{"compound": "strontium tin oxide", "space_group": "No. 74", "system": "under 2.5 GPa", "method": "HSE06", "longest O–X distance (X = first-shell neighbor) [Å]": 2.046, "volume change [%]": -1.468}
{"compound": "RhTa4", "space_group": "No. 87", "system": "-3% isotropic strain within the (001) plane", "method": "PBEsol", "calculated E_g [eV]": 0.00}